First-principles data

crystal; symmetry; system; method; remark; result
clean Rh(111); -; "surface Rh atom (bonded to 9 Rh, and to 2 C of the adsorbate; 0.2 Å above the adsorbate-free surface's top heavy atom; one of 2 alike) beside intact adsorbed Ru(EtCp)2, adsorbate coverage of 1.01 per nm²"; PBEsol ΔSCF on r²SCAN+rVV10 geometries; "its lab check passed, but had no case like this; partly dissociated, with a bond stretched by over 18%"; "Rh 3d5/2 BE (vs. E_F, one-point calibration to experiment) 307.15 eV; Rh 3d5/2 relative binding energy (substrate line set to zero) -0.07 eV"
amorphous InGaO_x (In/Ga = 1/1); -; "O atom (bonded to 2 In and 1 Ga; 3.65 Å from the defect) at interstitial H (charge -1; as a hydroxyl; nearest metals Ga at 2.3 Å, In at 2.6 Å, In at 2.7 Å, Ga at 2.7 Å and Ga at 2.7 Å)"; LAK on r²SCAN geometries; "such values missed their lab check; a learned potential made the glass; metals trap two of the electrons, and in HSE06 such forms are almost never as stable as charge +1; includes a lasting rearrangement of the glass"; nuclear quadrupole coupling constant C_Q of ¹⁷O 3.16 MHz
(001)-oriented anatase TiO2 after surface hydroxylation (4.7 × 10¹⁴ terminal OH groups/cm²); -; "surface Ti atom (bonded to 5 O, and to Cl of the adsorbate; 1.6 Å below the adsorbate-free surface's top heavy atom; one of 2 alike) beside intact adsorbed TiCl4, adsorbate coverage of 0.78 per nm²"; HSE06 ΔSCF on r²SCAN+rVV10 geometries; "its lab check passed, but had no case like this; the real surface's full reconstruction is left out; its calibration, in a metal, may not carry over; a bond of the surface opens; less sure for a transition metal in a compound"; binding energy E_b of the titanium 2p3/2 level with respect to the vacuum level of the surface without adsorbates (calibrated to one measured line) 463.62 eV
one W atom filling a single Si vacancy 2.6 Å beneath the Si/Ti-terminated (0001) facet of Ti5Si3; -; -; rev-vdW-DF2; -; "W height above the topmost atoms of the clean surface -2.50 angstrom; off-site displacement of W 0.20 angstrom; W–Ti nearest-neighbour distance 2.60 angstrom; W–Si nearest-neighbour distance 2.72 angstrom; Bader effective charge of W -1.50 e; max. host atom displacement 0.20 angstrom"
amorphous GaZnO_x (Ga/Zn = 1/1); -; O atom (neighbours Ga at 1.81 Å (which has 4 O), Ga at 1.93 Å (5 O), Zn at 1.94 Å (4 O)), pristine structure from quench run 2, 1 eV line broadening, absolute energy scale set by the measured peak of ZnO; LAK with a full core hole on r²SCAN geometries; "not checked against measurements; a learned potential made the glass"; "O K-edge XANES peak height (absolute cross section, peak 1 of 2) 1.04 Mb; O K-edge absorption cross section at the 2nd of 2 peaks 0.84 Mb"
BN; F-43m; Cr on B's site, charge -2, spin 5/2, about Td symmetry; r²SCAN on HSE06 geometries; -; "net unpaired spin on all boron atoms combined 0.79 electrons; net unpaired spin on all chromium atoms combined 3.51 electrons; net unpaired spin on all nitrogen atoms combined 0.70 electrons"
amorphous In-Ga-Zn oxide (In:Ga:Zn = 5:1:3); -; "O atom (bonded to 4 In and 1 Zn; 3.44 Å from the defect) at two interstitial H from a split H2 (charge 0; as one H on metal and a hydroxyl; the metals nearest to either H are Zn at 1.7 Å, Zn at 2.0 Å, In at 2.5 Å, In at 2.6 Å and In at 2.6 Å)"; LAK on r²SCAN geometries; "such values missed their lab check; a learned potential made the glass"; nuclear quadrupole coupling constant C_Q of ¹⁷O 3.12 MHz
reactant complex of the gas-phase abstraction Rh(EtCp)(cod) + CH3 → Rh(cyclo[CH2CH2CHCHCH2CHCHCH])(EtCp) + CH4; -; "doublet; cod: 1,5-cyclooctadiene"; PW6B95-D3(BJ)//ωB97X-D3(BJ); not checked against measurements; enthalpy relative to the separated reactants at 298 K -2.2 kJ mol⁻¹
β-Si3N4; P63/m; S on N's site, 2c (on the threefold axis) N site, charge -1, no free-carrier scattering, 1e20 defects/cm³, averaged over directions; HSE06 (partly with r²SCAN force constants) + T-matrix and Boltzmann transport; "the same calculation in r2SCAN missed its lab check on dopants that give free carriers; the defect's scattering is probably a little low; this method makes the pure crystal's conductivity far too high"; "κ_ph at T = 200 K 153 W m⁻¹ K⁻¹; κ_ph at T = 400 K 78.2 W m⁻¹ K⁻¹; κ_ph at T = 600 K 54.5 W m⁻¹ K⁻¹"
adsorbed CH2CHCHCO on Al/Ru-terminated RuAl(110); -; -; r²SCAN+rVV10//rev-vdW-DF2; "the same calculation in rev-vdW-DF2 missed its lab check on binding energies; the slab's lower magnetic state isn't used"; "G_ads (harmonic), 10 Pa, 200 °C -1.73 eV; G_ads (harmonic), 10 Pa, 300 °C -1.42 eV; G_ads (harmonic), 10 Pa, 400 °C -1.11 eV"
SiClN(CH3)2_ad → N(CH3)2_ad + SiCl_ad on NiSi(010) (Ni/Si-term., b < a < c); -; -; optB88-vdW//rev-vdW-DF2; not checked against measurements; reaction energy relative to isolated adsorbed species, without coadsorbate interactions 0.18 eV
otherwise Cl-covered Ge(001)-2×1; -; reaction SbH3(g) → SbH2* + H* (dissociative adsorption) at the two atoms of one dimer (bare Ge and bare Ge), 2.56 nm² cell; r²SCAN+rVV10; -; "bond distance of the new Sb-Ge bond in the product state 2.65 angstrom; bond distance of the new H-Ge bond in the product state 1.53 angstrom"
clean Ir(111); -; band of the Ir-H stretch of IrH bonded to 9 Ir (one mode per cell) at the reacting site before the step Me* + H* → CH4 (earlier: CH4 dissociates at a bond to H), 1.0 nm² surface cell; GGA-PBEsol; -; mean bond length ⟨r⟩ of the stretching bonds 1.599 angstrom
wurtzite BeO; P63mc; Pb on Be's site; DD-RSH-CAM; -; "d_min(Pb–O), q = -1 2.19 angstrom; magnitude of the Pb displacement from its lattice site for defect charge -1 0.19 angstrom; d_min(Pb–O), q = -2 2.21 angstrom; magnitude of the Pb displacement from its lattice site for defect charge -2 0.25 angstrom; d_min(Pb–O), q = -4 2.19 angstrom; magnitude of the Pb displacement from its lattice site for defect charge -4 0.29 angstrom"
oxygen interstitial close to the amorphous ZrO2/amorphous SiO2 interface; -; 0.8 Å from interface 1 in a-ZrO2, bonded to 2 O for q = +2 and to 3 Zr for q = -2; HSE; "one site in one model; a metastable level; the defect moves or rebonds away from this site; not converged with the cell's size; its depth differs with its charge; this method missed its lab check"; "Fermi level above the amorphous ZrO2 VBM at which charge states 0 and -1 have equal formation energy 2.26 eV; depth of the (0/-1) defect level below the conduction band edge of amorphous ZrO2 2.81 eV; Fermi level above the amorphous SiO2 VBM at which charge states 0 and -1 have equal formation energy 2.95 eV; depth of the (0/-1) defect level below the conduction band edge of amorphous SiO2 4.52 eV; Fermi level above the amorphous ZrO2 VBM at which charge states -1 and -2 have equal formation energy 1.17 eV; depth of the (-1/-2) defect level below the conduction band edge of amorphous ZrO2 3.89 eV"
P6₃mc phase of ZnO with 1.39% of its zinc atoms replaced by arsenic (5.9×10²⁰ cm⁻³); -; neutral dopant superlattice, lattice fixed at the undoped r2SCAN value, C_s site, without SOC; r²SCAN; "not checked against measurements; another form is close in energy, and other methods may prefer it"; "calculated average position of the impurity-derived gap band with respect to the valence band top 0.34 eV; calculated minimum energy E_min of the impurity-derived gap states (vs. VBM) 0.24 eV; calculated in-gap impurity band maximum above the valence band edge 0.36 eV; filling fraction of the dopant-induced band in the gap 100 %; As contribution to the impurity band in the band gap 12 %; contribution of the atoms neighboring As to the in-gap impurity band 61 %"
one hydrogen atom incorporated on the nickel sublattice of NiAl at 4.3 Å below the aluminum-terminated (100) face; -; H at the vacancy edge, cost of creating the vacancy included; RPBE on rescaled rev-vdW-DF2 geometries; "the same calculation in rev-vdW-DF2 missed its lab check on pure metals; the clean slab may be magnetic; run without spin, though it may be magnetic"; E_f(H_Ni) with μ_H = ½ E(H2, g) and μ_Ni from ferromagnetic bulk Ni 1.68 eV
t-phase HfO2 (space group P42/nmc) with 3.12 cation% Mg and 3.12 cation% Mo; -; zero stress, one Hf30MgMoO64 special quasirandom structure (SQS); HSE; "not checked against measurements; the tetragonal cell is distorted, and is tetragonal only on average"; calculated band-gap energy (counting any defect levels) 3.78 eV
O(2×2)/Ru(0001) surface with hcp-site O at 1/4 ML coverage; -; "C atom (bonded to 2 H and 2 C; one of 2 alike) of intact adsorbed BuSH, adsorbate coverage of 0.99 per nm²"; RPBE ΔSCF on r²SCAN+rVV10 geometries; "not checked against measurements; the hole is probably overscreened in this small cell"; core-level C 1s binding-energy shift (relative to C bonded to 2 H and 2 C in gaseous BuSH, the lower in binding energy of 2 such, after adding the adsorbate-free surface's work function) -0.78 eV
diamond cubic Si; Fd-3m; complex of Na in an interstitial position and Au at a substitutional site, net spin moment: 0 μB for charge 0, 1 μB for charge -1, metastable defect configuration for charge 0; r²SCAN + one-dimensional multiphonon theory with HSE06 coupling; "the spin is unsure; a lower electronic state was found; the carrier changes its orbital on the way; other routes probably dominate; such values missed their lab check badly, and real capture can be far faster"; direct MPE electron capture cross section at 300 K (initial charge 0) 1.1e-16 cm²
CuAl2; I4/mcm; randomly placed Nb atoms on Al sites, 11.9 per 100 lattice sites, or 18% of the Al sites, atoms at rest, averaged over directions; PBEsol + Kubo-Greenwood; -; "residual electrical resistivity 120 μΩ-cm; ratio of residual resistivity ρ_0 to defect content 10 μΩ cm per % of sites"
H-covered 3C-SiC(001)-2×1; -; "reaction SiH2Cl2(g) + H* → SiH2Cl* + HCl(g) (exchange with a surface group; the two bonds swap partners) at a surface Si atom, 1.52 nm² cell"; transition-state theory on rev-vdW-DF2//r²SCAN+rVV10; not checked against measurements; "log10(rate/s⁻¹) per free site from the gas at 1 Torr, 1100 °C -5.7; log10(rate/s⁻¹) per free site from the gas at 1 Torr, 1350 °C -4.3; log10(rate/s⁻¹) per free site from the gas at 1 Torr, 1600 °C -3.3"
gas-phase DEA to AlCl2(hmds) forming AlCl2⁻ + hmds; -; hmds: bis(trimethylsilyl)amido; ωB97M-V//ωB97X-D3(BJ); not checked against measurements; thermochemical threshold at 0 K 2.52 eV
sphalerite (ZnS); -; W incorporated on the Zn sublattice; HSE; -; "maximum stable charge state, q_max 2 e; lowest stable charge state -1 e"